DFT results

Within r²SCAN, a Ba substitutional on Hf complexed with a Nb substitutional on Hf in baddeleyite-type HfO2 (charge -1, atom: Ba with 8 O at 2.36 to 3.36 Å, part of the defect) is found to have a Bader charge of Ba (ground state) of 1.57 e.